At the r²SCAN level, lanthanum nickel carbide (La4Ni3C5) (C2/m, No. 12) shows a CIELAB lightness L* of 73, a redness (a*) of 1, a CIELAB b* of 6 and a CIE 1976 a,b chroma of 6.
According to r²SCAN, magnesium gallium antimonide (Mg14GaSb) (P-6m2, No. 187) has a CIELAB lightness L* of 94, a redness (a*) of 0.00, a CIELAB b* of 0.00 and a CIE 1976 a,b chroma of 0.00.